With r2SCAN, we obtain for F14 In2 Sb1 Sc3 [Imm2, no. 44] a longest F–X distance (X = first-shell neighbor) of 2.594 angstrom. Calculations on F [Cmce, no. 64] (2 GPa) with HSE06+D3 yield a longest F–X distance (X = first-shell neighbor) of 1.388 angstrom and a change in cell volume of -16.22 %. Calculations on C1 F4 [C2/c, no. 15] (8 GPa) with r2SCAN+D3(BJ) yield a longest F–X distance (X = first-shell neighbor) of 1.318 angstrom and a change in cell volume of -27.15 %. With r2SCAN+rVV10, we obtain for F3 Ni1 O1 [C2/m, no. 12] (under uniaxial strain of -1.6% in the [010] direction) a longest F–X distance (X = first-shell neighbor) of 2.021 angstrom and a mean lateral strain ε_lat of 0.530 %. Calculations on F8 I1 O2 Sb1 [P21/c, no. 14] (6 GPa) with r2SCAN+D3(BJ) yield a longest F–X distance (X = first-shell neighbor) of 1.869 angstrom and a change in cell volume of -16.34 %. Calculations on F5 H1 Hf1 K2 [Amm2, no. 38] (8 GPa) with HSE06 yield a longest F–X distance (X = first-shell neighbor) of 2.502 angstrom and a change in cell volume of -10.52 %. With HSE06, we obtain for MgGaF5 [C2/c] (-1.2% biaxial strain in the (100) plane) a longest F–X distance (X = first-shell neighbor) of 2.026 angstrom and a strain perpendicular to the (100) plane of 0.138 %. With HSE06+D3, we obtain for C1 F5 N1 S2 [P-1, no. 2] (6 GPa) a longest F–X distance (X = first-shell neighbor) of 1.580 angstrom and a change in cell volume of -23.57 %. Calculations on RbPaF6 [Cmme] (at 5 GPa) with r2SCAN+D3(BJ) yield a longest F–X distance (X = first-shell neighbor) of 2.618 angstrom and a change in cell volume of -19.04 %. With r2SCAN+D3(BJ), we obtain for F6 N1 O2 P1 [C2/m, no. 12] ((001) plane strained biaxially by -2%) a longest F–X distance (X = first-shell neighbor) of 1.620 angstrom and a strain perpendicular to the (001) plane of 1.552 %. Calculations on Cu1 F1 O2 [C2221, no. 20] ((001) plane strained biaxially by -1%) with r2SCAN+D3(BJ) yield a longest F–X distance (X = first-shell neighbor) of 1.898 angstrom and a strain perpendicular to the (001) plane of 0.931 %. Calculations on C7H5F2NO [P21, no. 4] with r2SCAN+D3(BJ) yield a longest F–X distance (X = first-shell neighbor) of 1.345 angstrom.